transition-state theory on rev-vdW-DF2//r2SCAN+rVV10 predicts that the reaction RuO4 → RuO4* (between the inhibitors) at a full inhibitor layer of 1-hexyne (bound by BuCCH → C6H9* + ½ H2; 5.6 per nm²) on pristine (100) surface of TiN (1.78 nm² supercell, gas pressure 10 Pa) (remark: not checked against measurements; from a constrained structure, not a true saddle; its electronic state is in doubt; the adsorbed precursor is ionized, so this holds only at about one per cell; the inhibitors move aside, over an unknown barrier; the top may be a constrained point on the way into the layer; with estimated vibrations) has a log10 of the surface reaction rate constant relative to the adsorbed state, k in s⁻¹, T = 250 °C of 8.2. transition-state theory on rev-vdW-DF2//r2SCAN+rVV10 gives the reaction C6H17N2Si* → CH2* + C5H15N2Si* at a full inhibitor layer of bis(dimethylamino)dimethylsilane (bound by SiMe2(NMe2)2 → SiC6H17N2* + ½ H2; 1.9 per nm²) on bare Ru(0001) (1.57 nm² cell) (remark: r2SCAN+rVV10 missed its lab check on layers' densities and losses; the products may lie far above their lowest places; with estimated vibrations) a common logarithm of the rate coefficient for the reverse process (per second) at 250 °C of 6.8. optB88-vdW//r2SCAN+rVV10 gives MoCl5 adsorbed on a full inhibitor layer of benzenethiol (bound by PhSH → C6H5S* + ½ H2; 2.0 per nm²), less one molecule per cell, on bare W(110) (1.48 nm² cell) (remark: not checked against measurements) an E_ads of the molecule (negative = bound) of -6.33 eV. transition-state theory on rev-vdW-DF2//r2SCAN+rVV10 predicts that the reaction O-H* + Hf(OtBu)4 → O-Hf(OtBu)3* + tBuOH (Hf(OtBu)4 = tetrakis(tert-butoxo)hafnium) on amorphous InGaZnO4 with 6.9 OH per nm² (2.33 nm² cell, gas at 10 Pa) (remark: this method missed its lab check on sticking probabilities; includes a rearrangement of the surface; one patch of a glass that a learned potential made; the adsorbed molecule has a nearly broken bond; the slab has a lower form) has an activation energy for reaction out of the adsorbed state from the Arrhenius equation at 250 °C of 0.12 eV and a log10 of the surface reaction rate constant relative to the adsorbed state, k in s⁻¹, T = 250 °C of 10.6. RPBE//r2SCAN+rVV10 predicts that the reaction MoOF3* + H2 → MoHF3(OH)* on disordered RuO2 layer on Ru(0001), with 3.8 OH per nm² (a model of ruthenium's native oxide), carrying the product of O-H* + MoOF4 → O-MoOF3* + HF (1.57 nm² cell) (remark: not checked against measurements; its electronic state is in doubt; one patch of a glass that a learned potential made) has an activation energy from the adsorbed state of 1.93 eV, an apparent activation energy relative to the separated reactants of 2.05 eV and a ΔE, separated reactants → adsorbed products of 1.21 eV. transition-state theory on optB88-vdW//r2SCAN+rVV10 gives the reaction Ru(EtCp)(dmpd) → Ru(dmpd)* + EtCp* (Ru(EtCp)(dmpd) = (2,4-dimethylpentadienyl)(ethylcyclopentadienyl)ruthenium) at a full inhibitor layer of butanethiol (bound by BuSH → C4H9S* + ½ H2; 6.1 per nm²), less one molecule per cell, on bare Cu(111) (1.48 nm² cell, gas at 10 Pa) (remark: not checked against measurements; a surface atom is drawn up, over an unknown barrier; from a constrained structure, not a true saddle; its electronic state is in doubt; the final products' energy is unknown; with estimated vibrations) a log10 of the net turnover frequency in s⁻¹ at 150 °C, neglecting competing reactions of -40.1, a log10 of the net turnover frequency in s⁻¹ at 250 °C, neglecting competing reactions of -32.7 and a log10 of the net turnover frequency in s⁻¹ at 350 °C, neglecting competing reactions of -27.6. transition-state theory on rev-vdW-DF2//r2SCAN+rVV10 gives tricarbonyl(trimethylenemethane)ruthenium adsorbed on a full inhibitor layer of butanethiol (bound by BuSH + F* → C4H9S* + HF; 4.2 per nm²) on amorphous HfO2 with 6.7 F per nm² (1.19 nm² cell) (remark: not checked against measurements; one patch of a glass that a learned potential made; the slab has a lower form; with estimated vibrations) an Arrhenius desorption activation energy of the intact molecule at 250 °C of 0.49 eV, a 150 °C rate constant for desorption as the intact molecule, as log10(k/s⁻¹) of 11.7 and a 250 °C rate constant for desorption as the intact molecule, as log10(k/s⁻¹) of 12.8. r2SCAN+rVV10 gives tricarbonyl(trimethylenemethane)ruthenium adsorbed on OCH3-terminated α-cristobalite SiO2(101) (4.9 OCH3/nm²) (1.63 nm² periodic slab model) a d(H_ads–Si_surf), shortest of 3.05 angstrom and a Bader net charge of the adsorbate of 0.00 e. HSE06-D3(BJ)//r2SCAN+rVV10 gives the reaction N-H* + Ru(tmm)(CO)3 → N-Ru(CO)3(tmm·H)* (Ru(tmm)(CO)3 = tricarbonyl(trimethylenemethane)ruthenium) at a full inhibitor layer of 1,2-ethanedithiol (bound by ethanedithiol + NH2* → C2H5S2* + NH3; 3.4 per nm²), less one molecule per cell, on a-Si3N4 with 4.3 NH2/nm² and 4.3 NH/nm² (1.16 nm² periodic slab model) (remark: not checked against measurements; from a constrained structure, not a true saddle; its edge-sharing tetrahedra may be unusually reactive; one patch of a glass that a learned potential made; the reference layer relaxed to a lower form; the slab has a lower form; the true top may be higher) an apparent activation energy relative to the separated reactants of 0.63 eV and a ΔE‡ shift of the TS level by the inhibitor (inhibited − uninhibited, best site on each) of 0.28 eV. optB88-vdW//r2SCAN+rVV10 gives the reaction Hf(NEtMe)4 → C12H31HfN4* + H* (by C-H scission, on the surface's metal atoms; Hf(NEtMe)4 = tetrakis(ethylmethylamido)hafnium) on Mo(110), with half a layer of O in threefold hollows (2×1) (1.12 nm² cell) (remark: not checked against measurements; other bonds change too) a ΔE, separated reactants → adsorbed products of -2.72 eV. transition-state theory on rev-vdW-DF2//r2SCAN+rVV10 gives the reaction MoO2(acac)* + H2 → MoHO(OH)(acac)* on amorphous MoO3 with 4.1 OH per nm² (a model of molybdenum's native oxide), carrying the product of O-H* + MoO2(acac)2 → O-MoO2(acac)* + Hacac (1.46 nm² supercell, gas pressure 10 Pa) (remark: not checked against measurements; a structure isn't fully relaxed; one patch of a glass that a learned potential made; the precursor's own reaction is doubtful; the product can fall back, so it assumes a further step that takes 1 s; with estimated vibrations) a log10 of the net turnover frequency in s⁻¹ at 150 °C, neglecting competing reactions of -18.7, a log10 of the net turnover frequency in s⁻¹ at 250 °C, neglecting competing reactions of -17.1, a log10 of the net turnover frequency in s⁻¹ at 350 °C, neglecting competing reactions of -16.0 and a log10 of the net turnover frequency in s⁻¹ at 450 °C, neglecting competing reactions of -15.1. optB88-vdW//r2SCAN+rVV10 gives the reaction O-H* + Ru(dmpd)2 → O-Ru(dmpd)* + Hdmpd (Ru(dmpd)2 = bis(2,4-dimethylpentadienyl)ruthenium) on amorphous Al2O3 with 7.2 OH per nm² (2.22 nm² cell) (remark: not checked against measurements; one patch of a glass that a learned potential made; the slab has a lower form) a ΔE, separated reactants → adsorbed products of -0.65 eV, a reaction energy from the separated reactants to the separated products of 0.29 eV and a desorption energy of the gaseous by-product of 0.94 eV. r2SCAN+rVV10 predicts that bis(ethylcyclopentadienyl)ruthenium adsorbed on a full inhibitor layer of butanethiol (bound by BuSH + OH* → C4H9S* + H2O; 5.8 per nm²), less one molecule per cell, on hydroxylated hexagonal La2O3(0001), with 10.0 OH per nm² (1.20 nm² cell) (remark: the slab has a lower form; the surface has many forms, and lower ones may exist) has a shortest carbon–hydrogen distance, from the molecule to an inhibitor of 2.50 angstrom, an elevation of the precursor's Ru above the highest non-hydrogen atom of the undisturbed layer of 1.6 angstrom and a Bader net charge of the adsorbate of 0.02 e. rev-vdW-DF2//r2SCAN+rVV10 predicts that the reaction Hf(NMe2)4 → Hf(NMe2)3* + NMe2* (Hf(NMe2)4 = tetrakis(dimethylamido)hafnium) at a full inhibitor layer of aniline (bound by aniline → C6H6N* + H*; 2.7 per nm²) on NiSi(010) without adsorbates, in the Pnma convention that takes b as the shortest axis (1.13 nm² periodic slab model) (remark: not checked against measurements; the slab has a lower form) has a ΔE, separated reactants → adsorbed products of 1.50 eV. transition-state theory on rev-vdW-DF2//r2SCAN+rVV10 predicts that the reaction C6H9* + H2O → hexyne + OH* at a full inhibitor layer of 3-hexyne (bound by hexyne → C6H9* + ½ H2; 3.0 per nm²) on bare Pt(111) slab (1.67 nm² supercell, gas pressure 10 Pa) (remark: r2SCAN+rVV10 missed its lab check on layers' densities and losses) has an activation energy for reaction out of the adsorbed state from the Arrhenius equation at 250 °C of 1.61 eV, a log10 of the surface reaction rate constant relative to the adsorbed state, k in s⁻¹, T = 250 °C of -5.5, a common logarithm of the rate coefficient for the reverse process (per second) at 250 °C of 3.8, an Ea for desorption of the gaseous product (Arrhenius, 250 °C) of 1.66 eV, a log10 of the desorption rate constant of the gaseous product in s⁻¹ at 250 °C of 4.8 and a base-10 logarithm of the reactive sticking coefficient, 250 °C of -18.1. transition-state theory on ωB97M-V//r2SCAN+rVV10 predicts that the reaction N-H* + RuCp2 → N-Ru(C5H5)* + CpH (RuCp2 = bis(cyclopentadienyl)ruthenium) on NH2- and H-passivated Si(100)-(2×1) with one of each on every dimer and the NH2 groups lined up on a single side of the row (1.18 nm² supercell, gas pressure 10 Pa) (remark: r2SCAN+rVV10 missed its lab check on sticking probabilities; a higher saddle may lie on the way; with estimated vibrations) has an activation energy for reaction out of the adsorbed state from the Arrhenius equation at 250 °C of 2.69 eV, a log10 of the surface reaction rate constant relative to the adsorbed state, k in s⁻¹, T = 250 °C of -12.4, a common logarithm of the rate coefficient for the reverse process (per second) at 250 °C of 7.1 and a base-10 logarithm of the reactive sticking coefficient, 250 °C of -22.8.